Calculated properties

SnInAg2 (P4/mmm, tetragonal)
functional: DFT (r2SCAN)
Bader partial charge averaged over Ag sites: -0.14 e
Bader partial charge averaged over In sites: 0.25 e
Bader partial charge averaged over Sn sites: 0.03 e

ZrPd2Sb (P63/mmc, hexagonal)
functional: DFT (r2SCAN)
Bader partial charge averaged over Pd sites: -0.86 e
Bader partial charge averaged over Zr sites: 1.74 e
Bader partial charge averaged over Sb sites: -0.03 e

Ca2K2CsCl7 (I4/mmm, tetragonal)
functional: r2SCAN+rVV10
Bader partial charge averaged over Cs sites: 0.88 e
Bader partial charge averaged over K sites: 0.89 e
Bader partial charge averaged over Ca sites: 1.58 e
Bader partial charge averaged over Cl sites: -0.83 e

Mg3Cs2SiAs4 (C222, orthorhombic)
functional: r2SCAN+rVV10
Bader partial charge averaged over Cs sites: 0.77 e
Bader partial charge averaged over Mg sites: 1.59 e
Bader partial charge averaged over Si sites: 0.82 e
Bader partial charge averaged over As sites: -1.78 e

Zn2Pt4La3 (C2/m, monoclinic)
functional: DFT (r2SCAN)
Bader partial charge averaged over La sites: 1.60 e
Bader partial charge averaged over Pt sites: -1.30 e
Bader partial charge averaged over Zn sites: 0.20 e

AlAu4Ag5 (P-1, triclinic)
functional: DFT (r2SCAN)
Bader partial charge averaged over Ag sites: 0.10 e
Bader partial charge averaged over Au sites: -0.51 e
Bader partial charge averaged over Al sites: 1.53 e

Tm2CeCs2S6 (C2/m, monoclinic)
functional: r2SCAN+rVV10
Bader partial charge averaged over Cs sites: 0.82 e
Bader partial charge averaged over Ce sites: 1.98 e
Bader partial charge averaged over Tm sites: 1.98 e
Bader partial charge averaged over S sites: -1.26 e

MgZrRuPt (F-43m)
functional: DFT (r2SCAN)
Bader partial charge averaged over Mg sites: 1.60 e
Bader partial charge averaged over Zr sites: 1.71 e
Bader partial charge averaged over Ru sites: -1.26 e
Bader partial charge averaged over Pt sites: -2.04 e

BaSrAgSn (F-43m)
functional: DFT (r2SCAN)
Bader partial charge averaged over Ba sites: 1.15 e
Bader partial charge averaged over Sr sites: 1.35 e
Bader partial charge averaged over Ag sites: -0.84 e
Bader partial charge averaged over Sn sites: -1.66 e

Ga3PdRu2Sc3 (P-62m, hexagonal)
functional: DFT (r2SCAN)
Bader partial charge averaged over Sc sites: 1.54 e
Bader partial charge averaged over Ru sites: -1.54 e
Bader partial charge averaged over Pd sites: -1.13 e
Bader partial charge averaged over Ga sites: -0.14 e

fluorite-type LuH2 (Fm-3m)
functional: DFT (r2SCAN)
Bader partial charge averaged over Lu sites: 1.68 e
Bader partial charge averaged over H sites: -0.84 e

rock-salt thorium monoselenide
functional: r2SCAN+rVV10
Bader partial charge averaged over Th sites: 1.68 e
Bader partial charge averaged over Se sites: -1.68 e

Pa2Pb2O7 (Cmmm, orthorhombic)
functional: DFT (r2SCAN)
Bader partial charge averaged over Pb sites: 1.40 e
Bader partial charge averaged over Pa sites: 2.96 e
Bader partial charge averaged over O sites: -1.25 e

Na10O3Br4 (I4/mmm, tetragonal)
functional: DFT (r2SCAN)
Bader partial charge averaged over Na sites: 0.85 e
Bader partial charge averaged over O sites: -1.61 e
Bader partial charge averaged over Br sites: -0.91 e

Ga3Ni4Zr (R-3m, rhombohedral)
functional: DFT (r2SCAN)
Bader partial charge averaged over Zr sites: 1.64 e
Bader partial charge averaged over Ni sites: -0.56 e
Bader partial charge averaged over Ga sites: 0.20 e

RuCoMg2Sb2 (Ibam, orthorhombic)
functional: DFT (r2SCAN)
Bader partial charge averaged over Mg sites: 1.59 e
Bader partial charge averaged over Co sites: -0.48 e
Bader partial charge averaged over Ru sites: -1.07 e
Bader partial charge averaged over Sb sites: -0.81 e